Computed values

bcc Fe in Im-3m, Sc on Fe's site
functional: RPBE
local magnetic moment on the solute atom: -0.3 μB
difference in total spin moment between the defective and perfect supercells, M(defect) − M(perfect): -3.9 μB